Crystal, Space group, Theory, Result
AuCu₄MgZn₃, Fmm2, r2SCAN, formation energy -0.11 eV per atom
WMoS₄, Cm, r2SCAN+D3(BJ), lattice constant a 12.47 Å; lattice constant b 3.171 Å; lattice constant c 5.493 Å